Compound, Space group, Case, Functional, Remark, Result
BaSn2Te3, P-3m1, "(10-10) surface, 15.9 Å film", hybrid DFT (HSE06), -, CBM depth below vacuum 3.7 eV
MoNbS₂Se₂, "Cm, No. 8", "2D slab, 1 monolayer", rev-vdW-DF2, -, density of states N(E) averaged over approximately EF ± 0.2 eV 0.574 states/eV per atom
CoO₃Rb₂, "Cmce, No. 64", "(110) slab, film 7.8 angstroms in thickness", DFT (r2SCAN), "not the ground state; doubtful: the cells may be in different spin or electronic states, so their differences needn't come from the stated change", CBM depth below vacuum 3.0 eV
IrTaZn₂, "I4̄m2, No. 119", -, DFT (r2SCAN), -, formation enthalpy -0.3 eV/atom
IrLiO₆Sr₃, "R3̄c, No. 167", "strontium-site lanthanum (LaSr), sublattice concentration 1/12", DFT (r2SCAN), "doubtful: the cells may differ in a second way, such as a distortion that only some of them made, so their differences needn't come from the stated change", density of states N(E) averaged over approximately EF ± 0.4 eV 0.259 states/eV per atom; spin polarisation near the Fermi level -88.22 %
Al₈Pt, "I4/mmm, No. 139", -, hybrid DFT (HSE06), -, density of states N(E) averaged over approximately EF ± 0.4 eV 0.340 states/eV per atom
C₄NZr₅, "Immm, No. 71", -, PET-OMat-S (machine-learned potential), -, K0 218 GPa
ordered Ta₂.₅Nb₀.₅In, "I4/mmm, No. 139", -, hybrid DFT (HSE06), -, density of states N(E) averaged over approximately EF ± 0.4 eV 0.418 states/eV per atom; ΔE_mix vs. P4/mmm Ta₃In and P4/mmm Nb₃In 0.570 meV/atom
B₅Fe₁₂Si, "Immm, No. 71", "neutral silicon on the iron site (SiFe) (14-fold site), 36-atom supercell", r2SCAN+rVV10, "doubtful: the cells may differ in a second way, such as a distortion that only some of them made, so their differences needn't come from the stated change", density of states N(E) averaged over approximately EF ± 0.4 eV 0.525 states/eV per atom; spin polarisation near the Fermi level -33.44 %; total spin moment ms of the cell 52.05 Bohr magnetons; largest local magnetic moment (spin contribution) 2.732 Bohr magnetons
Al₉NbTi₂, "I4/mmm, No. 139", "titanium-site vanadium, sublattice concentration 1/8", DFT (r2SCAN), -, cell length a 3.817 Å; cell parameter along the c axis 25.67 Å; average distance from the impurity site to the 12 nearest atoms 2.784 Å; atomic volume change ΔΩ/Ω0 -0.643 %
AgBS₂, "C2/c, No. 15", "(001) slab, film 9.2 angstroms in thickness", hybrid DFT (HSE06), -, E_vac − E_VBM 6.8 eV
AlIrLu, "P6̄2m, No. 189", "(101̄0) slab, film 17.9 angstroms in thickness", hybrid DFT (HSE06), -, density of states N(E) averaged over approximately EF ± 0.2 eV 0.509 states/eV per atom
FePt₂, "P6̄2m, No. 189", "(101̄0) slab, film 12.7 angstroms in thickness", DFT (PBEsol), -, density of states N(E) averaged over approximately EF ± 0.2 eV 0.853 states/eV per atom; spin polarisation near the Fermi level -43.56 %; largest local magnetic moment (spin contribution) 3.188 Bohr magnetons
BeCd2Zn5Te8, R3m, "neutral Te vacancy (site 6 of 8), 48-atom cell, from the pure elements", MS1, doubtful: it includes the strain energy of another functional's geometry, E_f 3.3 eV
CGaNbTi, "P6̄m2, No. 187", -, DFT-LDA, -, formation enthalpy -0.8 eV/atom
Ni₄PdS₈, "F4̄3m, No. 216", "(001) slab, film 14.2 angstroms in thickness", WC, -, WF 5.3 eV
TiV₃, "Fm3̄m, No. 225", "titanium-site hafnium (Hf_{Ti}), sublattice concentration 1/8", DFT (PBEsol), -, ΔE_sub 0.5 eV
HfCo2NiSi5, P3m1, -, hybrid DFT (HSE06), -, density of states N(E) averaged over approximately EF ± 0.4 eV 0.268 states/eV per atom
CaHgSn, "P6₃mc, No. 186", "(101̄0) slab, film 12.5 angstroms in thickness", DFT (PBEsol), doubtful, WF 4.2 eV
PtSe₃TaTe, "Cm, No. 8", "2D slab, 1 monolayer", HSE06+D3(BJ), doubtful, WF 4.3 eV
Ba₂Cu₂O₃, -, "thin (100)-oriented layer, approximately 13 Å thick, indexed in the ordered unit cell, with Pb on the outermost Ba sites", DFT (r2SCAN), -, calculated smallest direct gap 1.287 eV
ordered YSc₀.₅Al₀.₅N₂, "I4̄, No. 82", "nitrogen-site oxygen (ON), 25% O doping", TM, "doubtful: the moment doesn't fit the electron count, so bands are partly filled on this k-mesh", total spin moment ms of the cell 0.730 Bohr magnetons; largest local magnetic moment (spin contribution) 0.176 Bohr magnetons
Co₃IrNb₂, "P6₃/mmc, No. 194", "(101̄0) slab, film 8.2 angstroms in thickness", SG4, doubtful: it includes the strain energy of another functional's geometry, surface energy 2.9 J/m^2
Al₂Mg₂Zn₃, -, "thin (010)-oriented layer, approximately 10 Å thick, indexed in the ordered unit cell, with Ag on the outermost Mg sites", BEEF-vdW, doubtful, WF 4.5 eV